Sc2Ir (Fd-3m) (r2SCAN structure) was studied in LAK + Boltzmann transport with a constant mean free path (remark: the same calculation in r2SCAN missed its lab check), where its apparent carrier density from the size of the mean Hall coefficient at 295 K equals 2.24 ×10²² cm⁻³ and its Hall mobility at 295 K per nm of mean free path equals 0.957 cm²/(V s).
the aqueous cleavage of the Si-O bond of Si(CH=CH2)(OH)2-OSiH3 (a cluster model of a low-k film or a silane's monolayer) by HF with H3O⁺ (3 further explicit waters, etchant at 1 mol/L, its parts already together, associative path) was studied in r2SCAN-D4/SMD//B3LYP-D4 (remark: this method missed its lab check), where its Gibbs energy barrier at 25 °C (largest rise from the reactants or any minimum reached first) equals 60.8 kJ/mol and its log10 of the Eyring rate per bond in s⁻¹ (25 °C, 1 mol/L of preassociated etchant) equals 2.1.
A surface Hf atom (bonded to 6 O and H, and to C of the adsorbate; 0.8 Å below the adsorbate-free surface's top heavy atom) beside intact adsorbed GaEt3 on pristine (-111) facet of m-HfO<sub>2</sub> (coverage 0.76 per nm²) was studied in PBEsol ΔSCF on r2SCAN+rVV10 geometries (remark: its lab check passed, but had no case like this; less sure for a transition metal in a compound), where its core-level Hf 4f7/2 binding-energy shift (relative to the substrate's own line) equals 0.02 eV.
B on Si's site in α-quartz SiO2 (P3221) was studied in HSE06 (remark: a lower state may be missing; the carriers may be the host's own; a charge may not be stable; the host's gap may be too narrow; not checked against measurements), where its transition level above valence band (+3/0) equals 0.74 eV and its transition level below conduction band (+3/0) equals 7.08 eV.
anatase TiO2 with 2 Al for Ti and 1 O vacancy in 16 formula units (one quasi-random cell, stress-free, space group P1, the ideal anatase cell's axes a ≤ b) was studied in LDA (remark: not checked against measurements; includes local shifts around the defects), where its mean polar displacement of Ti along a equals 0.009 Å, its mean polar displacement of Ti along b equals 0.024 Å, its mean polar displacement of Ti along c equals 0.023 Å and its ionic polarization from formal charges equals 4.6 μC/cm².
A nearest-neighbor H<sub>i</sub>–V<sub>N</sub> pair in beta-silicon nitride (P6<sub>3</sub>/m) (charge -1, spin 1/2, on the N site with 3 Si at a mean 1.74 Å, about C1 symmetry, nucleus: Si with 4 N at 1.73 to 1.74 Å, 3.08 Å from the atom with the most spin) was studied in PBEsol on HSE06 geometries (remark: this charge is never the stable one; the isotropic part lacks core polarization), where its isotropic ²⁹Si hyperfine coupling a equals -52.8 MHz and its axial ²⁹Si hyperfine coupling b (A∥ = a + 2b) equals -2.85 MHz.
Within RPBE-D3//r2SCAN+rVV10, HF adsorbed on a bare amorphous Al<sub>2</sub>O<sub>3</sub> slab (coverage 0.90 per nm², reacted: split into F (on Al) and H (on O), 1 F-H bond opened) (remark: not checked against measurements; one small patch, and a learned potential made the glass; other products may be lower) is found to have a reactive adsorption energy from the gas (negative if exothermic) of -2.26 eV.
perovskite SrTiO3 ((110) film clamped to the lattice of SrVO3, space group Imm2) was studied in r2SCAN+rVV10 (remark: not checked against measurements), where its share of O in the valence band edge equals 0.97 and its share of Ti in the conduction band edge equals 0.93.